First-principles data

Crystal & Symmetry & System & Functional & Result \\
\hline
rock-salt hafnium nitride & - & gallium incorporated on the hafnium sublattice, sublattice concentration 1/16 & r2SCAN & density of states within about 0.4 eV of the Fermi level 0.288 states/eV per atom \\
Pd3 Sn1 & I4/mmm & neutral tin-site vacancy, 32 atoms per supercell & HSE06 & density of states within about 0.4 eV of the Fermi level 0.295 states/eV per atom \\
C6 Si3 Ta2 Ti1 & P3m1 & - & HSE03+SOC & density of states within about 0.4 eV of the Fermi level 0.260 states/eV per atom \\
ordered VTa$_{0.5}$Nb$_{0.5}$O$_4$ & Immm & neutral antisite tantalum on the vanadium sublattice, 36 atoms per supercell & PBEsol & density of states within about 0.4 eV of the Fermi level 0.437 states/eV per atom; spin polarisation near the Fermi level 62.86 %; net spin moment of the cell 10.47 μB; largest spin moment on one atom 1.525 μB \\
Ag2 In9 Pb1 & C2/m & distant pair & HSE06 & density of states within about 0.4 eV of the Fermi level 0.370 states/eV per atom \\
Co1 Pt1 W1 & Imm2 & neutral antisite tungsten on the cobalt sublattice, 27 atoms per supercell & PBEsol & density of states within about 0.4 eV of the Fermi level 0.860 states/eV per atom \\
Ca2 Ga4 Si1 Zn3 & C222 & tin incorporated on the gallium sublattice (site 3 of 3), sublattice concentration 1/12 & HSE06 & density of states within about 0.4 eV of the Fermi level 0.216 states/eV per atom \\
indium monotelluride (InTe) & Fm$\bar{3}$m & germanium incorporated on the indium sublattice, sublattice concentration 1/16 & MS-B86bl & density of states within about 0.4 eV of the Fermi level 0.425 states/eV per atom \\
TaNb15 & Cmmm & neutral Nb vacancy (site 5 of 7), 32-atom cell & PBEsol & density of states within about 0.4 eV of the Fermi level 1.363 states/eV per atom \\
Ag1 Cu6 & R$\bar{3}$ & - & r2SCAN+SOC & density of states within about 0.4 eV of the Fermi level 0.287 states/eV per atom \\
C4 Hf8 N3 & C2/m & neutral oxygen at an interstitial site, 30 atoms per supercell & r2SCAN+D3(BJ) & density of states within about 0.4 eV of the Fermi level 0.225 states/eV per atom \\
Al1 Fe2 Si1 & Pm$\bar{3}$m & neutral iron-site vacancy, 32 atoms per supercell & AM05 & density of states within about 0.4 eV of the Fermi level 0.671 states/eV per atom; spin polarisation near the Fermi level -27.05 %; net spin moment of the cell 3.857 μB; largest spin moment on one atom 1.652 μB \\